Formula; System; Method; Remark; Result
non-crystalline InGaZnO4; "Zn atom (bonded to 4 O; 3.25 Å from the defect) at an O vacancy (charge +2; the missing O was bonded to 2 In, 1 Ga and 1 Zn; nearest metals Zn at 2.5 Å, In at 2.5 Å, Ga at 2.7 Å, In at 2.8 Å and Zn at 3.1 Å)"; HSE06 on r²SCAN geometries; "such values missed their lab check; a learned potential made the glass"; ⁶⁷Zn NMR quadrupolar coupling parameter C_Q 18.4 MHz
amorphous In-Ga-Zn-O (In:Ga:Zn = 5:1:3); Zn atom (bonded to 4 O at 1.91 to 1.99 Å), quenched structure 1, no defects; LAK on r²SCAN geometries; "such values missed their lab check; a learned potential made the glass"; ⁶⁷Zn NMR quadrupolar coupling parameter C_Q -14.5 MHz
amorphous In-Ga-Zn oxide (In:Ga:Zn = 2:1:1); Zn atom (bonded to 4 O at 1.88 to 1.98 Å), defect-free, quenched sample 7; r²SCAN with semicore states; "such values missed their lab check; a learned potential made the glass"; ⁶⁷Zn NMR quadrupolar coupling parameter C_Q -13.2 MHz
amorphous In-Ga-Zn-O (In:Ga:Zn = 3:1:1); "Zn atom (bonded to 4 O; 3.43 Å from the defect) at an O vacancy (charge 0; the missing O was bonded to 2 In and 1 Zn; nearest metals In at 1.7 Å, Zn at 1.8 Å, In at 1.9 Å, In at 3.3 Å and Zn at 3.3 Å)"; r2SCAN meta-GGA; "such values missed their lab check; a learned potential made the glass; it may ionize in a larger cell; includes a lasting rearrangement of the glass"; "⁶⁷Zn NMR quadrupolar coupling parameter C_Q 31.7 MHz; EFG asymmetry parameter η 0.53"
amorphous oxide of Ga and Zn in the atomic ratio 1:1; "Zn atom (bonded to 3 O; to 4 O without the defect; 2.58 Å from the defect) at an O vacancy holding two H (charge +2; as one H on metal and a hydroxyl; the missing O was bonded to 2 Ga and 2 Zn; nearest metals Ga at 1.8 Å, Zn at 2.6 Å, Zn at 2.9 Å, Ga at 3.0 Å and Zn at 3.1 Å)"; LAK on r²SCAN geometries; "such values missed their lab check; a learned potential made the glass"; ⁶⁷Zn NMR quadrupolar coupling parameter C_Q 52.3 MHz
amorphous In-Ga-Zn-O (In:Ga:Zn = 5:1:6); "Zn atom (bonded to 4 O; 2.42 Å from the defect) at interstitial H (charge -1; as H on metal; nearest metals In at 1.9 Å, Zn at 1.9 Å, Zn at 2.4 Å, In at 2.5 Å and Ga at 3.2 Å)"; r2SCAN meta-GGA; "such values missed their lab check; a learned potential made the glass; usually not the lowest form at this charge"; "⁶⁷Zn NMR quadrupolar coupling parameter C_Q 11.1 MHz; EFG asymmetry parameter η 0.70"
amorphous In-Ga-Zn oxide (In:Ga:Zn = 1:1:2); Zn atom (bonded to 4 O at 1.83 to 2.21 Å), defect-free, quenched sample 1; r²SCAN with semicore states; "such values missed their lab check; a learned potential made the glass"; ⁶⁷Zn NMR quadrupolar coupling parameter C_Q -35.9 MHz
amorphous oxide of In and Zn in the atomic ratio 1:5; "Zn atom (bonded to 4 O; 3.96 Å from the defect) at an O vacancy holding two H (charge +2; as one H on metal and a hydroxyl; the missing O was bonded to 1 In and 3 Zn; nearest metals Zn at 1.9 Å, Zn at 2.2 Å, In at 2.3 Å, Zn at 2.8 Å and Zn at 3.1 Å)"; LAK on r²SCAN geometries; "such values missed their lab check; a learned potential made the glass"; ⁶⁷Zn NMR quadrupolar coupling parameter C_Q 23.9 MHz
amorphous oxide of In and Zn in the atomic ratio 1:3; Zn atom (bonded to 4 O at 1.92 to 2.01 Å), quenched structure 3, no defects; LAK on r²SCAN geometries; "such values missed their lab check; a learned potential made the glass; the sign means little, as η is near 1"; ⁶⁷Zn NMR quadrupolar coupling parameter C_Q 14.1 MHz
amorphous oxide of In and Zn in the atomic ratio 1:1; "Zn atom (neighbours O at 1.97, 1.99, 2.04 and 2.11 Å; nearest metal In at 3.13 Å; 3.66 Å from the defect) at an O vacancy (charge +2; the missing O was bonded to 3 In; nearest metals In at 1.9 Å, In at 2.1 Å, In at 2.6 Å, Zn at 2.9 Å and Zn at 3.3 Å)"; HSE06 on r²SCAN geometries; "such values missed their lab check; a learned potential made the glass"; "⁶⁷Zn NMR quadrupolar coupling parameter C_Q 18.3 MHz; EFG asymmetry parameter η 0.82"
amorphous In-Ga-Zn-O (In:Ga:Zn = 1:1:4); "Zn atom (bonded to 4 O; 2.47 Å from the defect) at an O vacancy (charge 0; the missing O was bonded to 1 In and 3 Zn; nearest metals Zn at 1.5 Å, Zn at 1.7 Å, In at 1.9 Å, Zn at 2.5 Å and Zn at 3.6 Å)"; HSE06 on r²SCAN geometries; "such values missed their lab check; a learned potential made the glass"; ⁶⁷Zn NMR quadrupolar coupling parameter C_Q 28.7 MHz
amorphous In-Ga-Zn oxide (In:Ga:Zn = 10:1:1); "Zn atom (bonded to 4 O; 3.41 Å from the defect) at an O vacancy holding one H (charge +1; as H on metal; the missing O was bonded to 4 In; nearest metals In at 2.2 Å, In at 2.2 Å, In at 2.5 Å, In at 3.1 Å and Zn at 3.4 Å)"; r2SCAN meta-GGA; "such values missed their lab check; a learned potential made the glass"; "⁶⁷Zn NMR quadrupolar coupling parameter C_Q -16.0 MHz; EFG asymmetry parameter η 0.83"
amorphous In-Ga-Zn-O (In:Ga:Zn = 4:1:1); Zn atom (bonded to 4 O at 1.92 to 2.15 Å), quenched structure 2, no defects; r2SCAN meta-GGA; "such values missed their lab check; a learned potential made the glass; the sign means little, as η is near 1"; "⁶⁷Zn NMR quadrupolar coupling parameter C_Q -15.7 MHz; EFG asymmetry parameter η 0.95"
amorphous In-Ga-Zn-O (In:Ga:Zn = 1:2:1); "Zn atom (bonded to 4 O; to 5 O without the defect; 2.62 Å from the defect) at an O vacancy (charge +2; the missing O was bonded to 1 In and 2 Ga; nearest metals Ga at 2.0 Å, In at 2.4 Å, Ga at 2.6 Å, Zn at 2.6 Å and In at 3.2 Å)"; HSE06 on r²SCAN geometries; "such values missed their lab check; a learned potential made the glass; includes a lasting rearrangement of the glass"; ⁶⁷Zn NMR quadrupolar coupling parameter C_Q -17.5 MHz
amorphous oxide of Ga and Zn in the atomic ratio 1:5; "Zn atom (bonded to 4 O; 2.61 Å from the defect) at interstitial H (charge +1; as a hydroxyl; nearest metals Zn at 2.4 Å, Zn at 2.6 Å, Zn at 2.6 Å, Zn at 2.6 Å and Zn at 2.7 Å)"; LAK on r²SCAN geometries; "such values missed their lab check; a learned potential made the glass"; ⁶⁷Zn NMR quadrupolar coupling parameter C_Q 21.3 MHz
amorphous In-Ga-Zn-O (In:Ga:Zn = 2:1:2); Zn atom (bonded to 4 O at 1.97 to 2.00 Å), quenched structure 1, no defects; r2SCAN meta-GGA; "such values missed their lab check; a learned potential made the glass"; "⁶⁷Zn NMR quadrupolar coupling parameter C_Q 16.1 MHz; EFG asymmetry parameter η 0.64"
amorphous In-Ga-Zn-O (In:Ga:Zn = 1:3:6); "Zn atom (bonded to 4 O; 3.56 Å from the defect) at an O vacancy holding two H (charge +2; as one H on metal and a hydroxyl; the missing O was bonded to 1 In, 1 Ga and 1 Zn; nearest metals Ga at 2.1 Å, Zn at 2.5 Å, In at 2.7 Å, Zn at 3.3 Å and Ga at 3.5 Å)"; LAK on r²SCAN geometries; "such values missed their lab check; a learned potential made the glass"; ⁶⁷Zn NMR quadrupolar coupling parameter C_Q 22.3 MHz
amorphous In-Ga-Zn-O (In:Ga:Zn = 1:4:1); "Zn atom (bonded to 5 O; 2.45 Å from the defect) at interstitial H (charge +1; as a hydroxyl; nearest metals Ga at 2.3 Å, Zn at 2.5 Å, Ga at 2.5 Å, Ga at 2.5 Å and Zn at 2.8 Å)"; HSE06 on r²SCAN geometries; "such values missed their lab check; a learned potential made the glass"; ⁶⁷Zn NMR quadrupolar coupling parameter C_Q 9.0 MHz
amorphous In-Ga-Zn oxide (In:Ga:Zn = 3:1:2); "Zn atom (bonded to 4 O; 3.15 Å from the defect) at interstitial H (charge -1; as a hydroxyl; nearest metals Zn at 2.4 Å, Zn at 2.4 Å, Zn at 2.6 Å, In at 2.6 Å and In at 2.7 Å)"; LAK on r²SCAN geometries; "such values missed their lab check; a learned potential made the glass; it may ionize in a larger cell; metals trap two of the electrons, and in HSE06 such forms are almost never as stable as charge +1"; ⁶⁷Zn NMR quadrupolar coupling parameter C_Q 8.9 MHz
amorphous oxide of Ga and Zn in the atomic ratio 2:1; "Zn atom (bonded to 4 O; 3.36 Å from the defect) at an O vacancy holding one H (charge +1; as H on metal; the missing O was bonded to 3 Ga; nearest metals Ga at 1.8 Å, Ga at 2.0 Å, Ga at 2.3 Å, Ga at 3.3 Å and Zn at 3.4 Å)"; r2SCAN meta-GGA; "such values missed their lab check; a learned potential made the glass"; "⁶⁷Zn NMR quadrupolar coupling parameter C_Q -14.3 MHz; EFG asymmetry parameter η 0.59"
amorphous In-Ga-Zn-O (In:Ga:Zn = 3:2:1); "Zn atom (bonded to 4 O and 1 H; to 5 O without the defect; 1.99 Å from the defect) at an O vacancy holding one H (charge -1; as H on metal; the missing O was bonded to 2 In and 1 Zn; nearest metals In at 2.0 Å, Zn at 2.3 Å, In at 2.5 Å, Ga at 2.8 Å and Ga at 3.4 Å)"; HSE06 on r²SCAN geometries; "such values missed their lab check; a learned potential made the glass; it may ionize in a larger cell; metals trap two of the electrons, and in HSE06 such forms are almost never as stable as charge +1"; ⁶⁷Zn NMR quadrupolar coupling parameter C_Q 22.6 MHz
amorphous In-Ga-Zn-O (In:Ga:Zn = 4:2:3); Zn atom (bonded to 5 O at 1.97 to 2.26 Å), quenched structure 4, no defects; r²SCAN with semicore states; "such values missed their lab check; a learned potential made the glass"; ⁶⁷Zn NMR quadrupolar coupling parameter C_Q 14.0 MHz
amorphous In-Ga-Zn-O (In:Ga:Zn = 2:1:3); Zn atom (bonded to 4 O at 1.94 to 2.01 Å), quenched structure 2, no defects; r²SCAN with semicore states; "such values missed their lab check; a learned potential made the glass; the sign means little, as η is near 1"; ⁶⁷Zn NMR quadrupolar coupling parameter C_Q 12.5 MHz
amorphous In-Ga-Zn-O (In:Ga:Zn = 1:3:2); "Zn atom (bonded to 4 O; 3.96 Å from the defect) at an O vacancy (charge 0; the missing O was bonded to 3 Ga; nearest metals Ga at 1.4 Å, Ga at 1.7 Å, Ga at 1.9 Å, Zn at 3.5 Å and Zn at 3.5 Å)"; r2SCAN meta-GGA; "such values missed their lab check; a learned potential made the glass"; "⁶⁷Zn NMR quadrupolar coupling parameter C_Q -11.7 MHz; EFG asymmetry parameter η 0.68"